First-principles data

With GGA-PBEsol, we obtain for the (11-20) surface of rhombohedral CsO<sub>3</sub>Cl (space group R3m, rhombohedral) (thickness t = 12.7 Å) an E<sub>vac</sub> − E<sub>CBM</sub> of 1.18 eV. With SCAN+rVV10, we obtain for the (11-20) surface of trigonal sodium iridium sulfide (NaIrS<sub>2</sub>) (space group P-3m1, trigonal) (thickness t = 9.1 Å) an E<sub>vac</sub> − E<sub>CBM</sub> of 4.19 eV. Calculations on the (1 1 0) surface of orthorhombic SiS<sub>2</sub> (space group Pna2<sub>1</sub>, orthorhombic) (thickness t = 13.9 Å) with r²SCAN yield an E<sub>vac</sub> − E<sub>CBM</sub> of 5.08 eV. With HSE, we obtain for the (1 0 0) surface of orthorhombic cesium aluminum chloride (CsAlCl<sub>4</sub>) (space group Pnma, orthorhombic) (thickness t = 5.8 Å) an E<sub>vac</sub> − E<sub>CBM</sub> of 1.59 eV.